DFT results

AlNpB4 (Pbam, No. 55)
functional: r2SCAN
remark: the magnetic order is undecided
magnetic moment: 0.00 μ_B/atom

NiCoB (Fmmm, No. 69)
functional: r2SCAN
maximum on-site magnetic moment: 1.48 Bohr magnetons
μ_0M_s: 0.00 T
absolute spin polarisation at the Fermi level: 0.0 %
energy of the lowest non-ferromagnetic order relative to the ferromagnetic state: -44 meV per magnetic atom

V3Co2O8 (R-3, No. 148)
functional: r2SCAN+U
atomic volume: 10.9 Å3/atom

Au3Gd (Pm-3m, No. 221)
functional: r2SCAN
maximum on-site magnetic moment: 7.07 Bohr magnetons
μ_0M_s: 0.00 T
absolute spin polarisation at the Fermi level: 0.0 %
energy of the lowest non-ferromagnetic order relative to the ferromagnetic state: -8 meV per magnetic atom

OsMnLaO6 (P312, No. 149)
functional: r2SCAN
maximum on-site magnetic moment: 2.42 Bohr magnetons
μ_0M_s: 0.00 T

Pb2O3 (R-3c, No. 167)
functional: r2SCAN
E_f: -1.07 eV per atom
measured: Pb2O3 (P21/c): formation enthalpy -491.7 kJ/mol, or -1.019 eV/atom (298 K)

CrCoO3 (R3c, No. 161)
functional: r2SCAN
atomic volume: 9.1 Å3/atom

LuSF (P4/nmm, No. 129)
functional: r2SCAN
ρ: 8.12 g cm⁻³
energy relative to competing phases: 16 meV atom⁻¹
cohesion energy: 5.92 eV per atom
measured: LuSF (hexagonal β, P63/mmc): density 6.73 g/cm³ (X-ray density)

FeO(OH) (P212121)
functional: PBE
magnetic moment: 0.00 μ_B/atom

Fe2MnV (Fm-3m, No. 225)
functional: PBE
E_f: -0.06 eV per atom

KCu(CN)2 (C2/m)
functional: r2SCAN
ρ: 2.07 g cm⁻³
energy relative to competing phases: 168 meV atom⁻¹
cohesion energy: 5.01 eV per atom
measured: KCu(CN)2 (P21/c): density 2.38 g/cm³

CoMgO3 (P-1, No. 2)
functional: r2SCAN+U
ρ: 4.65 g cm⁻³
energy relative to competing phases: 97 meV atom⁻¹

Cd2SiO4 (Fddd)
functional: r2SCAN
ρ: 6.01 g cm⁻³
energy relative to competing phases: -13 meV atom⁻¹
cohesion energy: 4.67 eV per atom

KAl(SO4)2 (P-3)
functional: an optimally tuned hybrid (PBE-based)
offset of the lowest direct gap above the band gap, calculated with the optimally tuned hybrid: 0.13 eV
optimally tuned short-range exact-exchange fraction: 42.8 %
spread of the Wannier function used for tuning: 3.10 Å²

IrTmH2 (P4/mmm, No. 123)
functional: r2SCAN
atomic volume: 10.9 Å3/atom

In2Te3 (Pnnm, No. 58)
functional: HSE06
calculated smallest valence-to-conduction band separation at the same k-point: 1.13 eV
measured: In2Te3 (F-43m): smallest direct gap 1.14 eV (298 K)

Ra2P2PoS5 (P-1)
functional: r2SCAN+D4
calculated smallest valence-to-conduction band separation at the same k-point: 1.85 eV

SnCoLa (Pnma, No. 62)
functional: PBE
magnetic moment: 0.00 μ_B/atom

P4O7 (P-1, No. 2)
functional: r2SCAN+D4
magnetic moment: 0.00 μ_B/atom

PdCs2F6 (Fm-3m, No. 225)
functional: r2SCAN
E_f: -2.36 eV per atom

MgSiO3 perovskite
functional: DD-r2SCANH
calculated bandgap: 9.97 eV
measured: MgSiO3 (enstatite, Pbca): band gap 8.8 eV (300 K, normal-incidence specular reflectance)

MoBrCl2 (R-3c)
functional: r2SCAN+U+rVV10
E_f: -1.11 eV per atom

Bi3PbK2 (R-3m, No. 166)
functional: r2SCAN
atomic volume: 36.0 Å3/atom

FeSr2As2 (Ibam, No. 72)
functional: r2SCAN+rVV10
magnetic moment: 0.00 μ_B/atom

GaInS3 (R3m, No. 160)
functional: r2SCAN
magnetic moment: 0.00 μ_B/atom

SnIrTh (P-62m, No. 189)
functional: r2SCAN
E_f: -0.97 eV per atom

clinocervantite (SbO2)
functional: diffusion Monte Carlo on cohesion (with LDA's fixed nodes, against r2SCAN+rVV10)
DMC correction to the cohesive energy: -0.12 eV per atom

LiAsF6 (R-3)
functional: r2SCAN+rVV10
magnetic moment: 0.00 μ_B/atom

MgCrB2O6 (R-3, No. 148)
functional: PBE
maximum on-site magnetic moment: 1.77 Bohr magnetons
μ_0M_s: 0.26 T
absolute spin polarisation at the Fermi level: 100 %
energy of the lowest non-ferromagnetic order relative to the ferromagnetic state: 20 meV per magnetic atom

PbCaF6 (R-3, No. 148)
functional: r2SCAN+rVV10
E_f: -2.87 eV per atom

PbPtBr6 (R-3)
functional: r2SCAN+rVV10
ρ: 6.20 g cm⁻³
energy relative to competing phases: 70 meV atom⁻¹
cohesion energy: 2.82 eV per atom

BaGe2S5 (Cm)
functional: r2SCAN+rVV10
magnetic moment: 0.00 μ_B/atom